{"formula": "rhombohedral lanthanum aluminate", "sg": "R3̄c, No. 167", "case": "pair made of an aluminum vacancy and nitrogen incorporated on the oxygen sublattice (VAl–NO), charge state +2", "xc": "DFT-r2SCAN", "remark": "such values missed their lab check, which had only other elements", "initial-state Al 2p core-level binding energy shift relative to the pristine crystal for an atom 2.6 Å from the defect center [eV]": 0.36, "lanthanum 3d initial-state chemical shift in binding energy, referenced to the perfect lattice, for the atom with the 4th highest value among 4 distinct kinds lying 2.9 Å from the centre of the defect [eV]": 0.04, "initial-state La 3d core-level shift (CLS, binding-energy scale) from the perfect lattice for one atom in the shell 2.9 Å from the defect center, ranked 3rd of the shell's 4 site classes by decreasing value [eV]": 0.16, "La 3d BE shift vs. defect-free bulk in the initial-state approximation (single atom 2.9 Å from the defect centre, 2nd highest in value of 4 environments at this distance) [eV]": 0.23, "initial-state ΔEB(La 3d), defective minus perfect crystal, for a single atom 2.9 Å from the defect centre (highest signed value of 4 site types there) [eV]": 0.40, "initial-state Al 2p core-level binding energy shift relative to the pristine crystal for an atom 4.0 Å from the defect center [eV]": 0.43}
{"formula": "AlN (aluminum nitride)", "case": "pair made of a nitrogen self-interstitial and yttrium incorporated on the aluminum sublattice (Nᵢ–Y(Al)), charge state -1", "xc": "DFT-r2SCAN", "remark": "such values missed their lab check, which had only other elements", "initial-state Al 2p core-level binding energy shift relative to the pristine crystal for an atom 2.4 Å from the defect center [eV]": -0.86, "initial-state Al 2p core-level binding energy shift relative to the pristine crystal for an atom 2.5 Å from the defect center [eV]": -1.02, "initial-state Al 2p core-level binding energy shift relative to the pristine crystal for an atom 3.0 Å from the defect center [eV]": -1.04, "initial-state Al 2p core-level binding energy shift relative to the pristine crystal for an atom 3.5 Å from the defect center [eV]": -0.33, "initial-state Al 2p core-level binding energy shift relative to the pristine crystal for an atom 3.8 Å from the defect center [eV]": -0.41}
{"formula": "corundum (alumina)", "case": "pair made of lanthanum incorporated on the aluminum sublattice and carbon incorporated on the oxygen sublattice (LaAl–CO), charge state 0", "xc": "DFT-r2SCAN", "remark": "such values missed their lab check, which had only other elements", "initial-state Al 2p core-level binding energy shift relative to the pristine crystal for an atom 2.2 Å from the defect center [eV]": -0.65, "initial-state ΔEB(Al 2p), defective minus perfect crystal, for a single atom 2.3 Å from the defect centre (lower signed value of 2 site types there) [eV]": -0.48, "initial-state ΔEB(Al 2p) w.r.t. perfect crystal (one atom at r = 2.3 Å from defect center, higher-valued of 2 site types at this r) [eV]": -0.33, "initial-state Al 2p core-level binding energy shift relative to the pristine crystal for an atom 3.6 Å from the defect center [eV]": 0.01, "initial-state Al 2p core-level binding energy shift relative to the pristine crystal for an atom 4.4 Å from the defect center [eV]": 0.45}